Compound; Symmetry; Case; Functional; DOS near E_F (about ±0.4 eV) [states/eV per atom]
Zr2Ti3Ir; No. 166; Ta on the Zr site, substitution level 1/8; r2SCAN; 1.059
Ca4In3; No. 148; neutral Ca monovacancy (next to 2 Ca and 6 In), supercell size: 28 atoms; PBEsol; 0.577